Crystal & Space group & Functional & Colour parameter L* & Redness (a*) & b* value & CIE 1976 a,b chroma \\
\hline
Sr$_3$Ga$_4$Si$_2$ & C2/m & r²SCAN & 72 & -4 & 1 & 4 \\
ScMgMo & P4/nmm & r²SCAN & 81 & -1 & 1 & 1 \\